Calculations on NbPtCu (P-6m2) with r2SCAN+SOC yield a density of states within about 0.2 eV of the Fermi energy of 0.630 states/eV per atom and an average band velocity magnitude at E_F of 5.199 10⁵ m/s. With r2SCAN-L, we obtain for CaLaPdAu (F-43m) a density of states within about 0.2 eV of the Fermi energy of 0.633 states/eV per atom and an average band velocity magnitude at E_F of 5.485 10⁵ m/s. Calculations on InNb3 (Pm-3n) (ε_biax = +0.5% in the (110) plane) with LDA yield a density of states within about 0.2 eV of the Fermi energy of 1.512 states/eV per atom and an average in-plane stress (σ_xx + σ_yy)/2 (tensile > 0) of 0.162 GPa. Calculations on NiPd2 (I4/mmm) (uniaxial [001] strain of +3%) with PBEsol yield a density of states within about 0.2 eV of the Fermi energy of 1.566 states/eV per atom, an average band velocity magnitude at E_F of 2.872 10⁵ m/s, a spin polarisation of the electronic states near the Fermi level of -70.26 %, a largest local spin magnetic moment μ_spin of 0.860 μ_B, an E_strain of 4.191 meV per atom and an applied uniaxial stress (σ > 0 for tension) of 3.438 GPa. With r²SCAN, we obtain for Al2PtRh (I4/mmm) a density of states within about 0.2 eV of the Fermi energy of 0.244 states/eV per atom, an average band velocity magnitude at E_F of 9.275 10⁵ m/s, a polarization-averaged intraband plasma energy of 6.931 eV, a ħω_p,ab of 5.391 eV, a c-axis Drude plasma frequency of 9.273 eV and a ρ_0λ averaged over transport directions of 11.25 10⁻¹⁶ Ω m². With r2SCAN+SOC, we obtain for AlNbTi (P6_3/mmc) (+2.4% [11-20]/[1-100] shear strain) a density of states within about 0.2 eV of the Fermi energy of 0.425 states/eV per atom, an E_strain of 2.566 meV per atom and a shear stress of 2.057 GPa. With vdW-DF2, we obtain for CuNi (P-6m2) a density of states within about 0.2 eV of the Fermi energy of 1.032 states/eV per atom, an average band velocity magnitude at E_F of 2.976 10⁵ m/s, a polarization-averaged intraband plasma energy of 5.039 eV, a ħω_p,ab of 5.351 eV, a c-axis Drude plasma frequency of 4.349 eV and a ρ_0λ averaged over transport directions of 7.289 10⁻¹⁶ Ω m². With PBEsol, we obtain for CuPd2Mg (Fm-3m) a density of states within about 0.2 eV of the Fermi energy of 0.183 states/eV per atom, an average band velocity magnitude at E_F of 9.381 10⁵ m/s, an arithmetic mean of the Voigt and Reuss shear moduli of 54.55 GPa, an aggregate Young's modulus Y (VRH) of 145.0 GPa, a C11 of 175.6 GPa and a C12 of 124.6 GPa. Calculations on VFe5 (Cmmm) with PBEsol yield a density of states within about 0.2 eV of the Fermi energy of 1.322 states/eV per atom, a spin polarisation of the electronic states near the Fermi level of -2.94 % and a largest local spin magnetic moment μ_spin of 1.079 μ_B. With LDA, we obtain for Ta8Al (I4/mmm) (-0.5% biaxial strain in the (001) plane) a density of states within about 0.2 eV of the Fermi energy of 1.056 states/eV per atom. With PBEsol, we obtain for ordered Hf1.5Zr0.5Sn (P-4m2) ((001) in-plane biaxial strain of -1.5%, no out-of-plane cell relaxation) a density of states within about 0.2 eV of the Fermi energy of 0.636 states/eV per atom, an E_strain of 7.299 meV per atom and an average in-plane stress (σ_xx + σ_yy)/2 (tensile > 0) of -3.641 GPa. With WC, we obtain for AuBaSiGe2 (I4mm) a density of states within about 0.2 eV of the Fermi energy of 0.254 states/eV per atom. Calculations on In4NAs3 (P3m1) (on the lattice of In4NP3) with SG4 yield a density of states within about 0.2 eV of the Fermi energy of 0.087 states/eV per atom. Calculations on WGeSi (I4mm) with LDA yield a density of states within about 0.2 eV of the Fermi energy of 0.152 states/eV per atom and an average band velocity magnitude at E_F of 5.088 10⁵ m/s. Calculations on ordered Ba0.5Ca0.5Mg (P4/mmm) (same cell size and shape as BaSrMg2) with PBEsol yield a density of states within about 0.2 eV of the Fermi energy of 0.963 states/eV per atom and an average band velocity magnitude at E_F of 3.647 10⁵ m/s. Calculations on SnInCu6 (P-6m2) (same cell size and shape as Ni6InSn) with r²SCAN yield a density of states within about 0.2 eV of the Fermi energy of 0.271 states/eV per atom.